Computed values

- Si5GeC4 (space group Cm): PET-OMAD-S (machine-learned potential) (remark: doubtful: the cell and its end members may not have kept one structure) mixing energy relative to Si3C2 and Ge3C2 in the Cm structure 35.65 meV atom⁻¹